{"compound": "BaRu₂O₄", "space_group": "Pmmn, no. 59", "system": "(010) facet", "method": "DFT (r2SCAN)", "work function Φ [eV]": 1.79}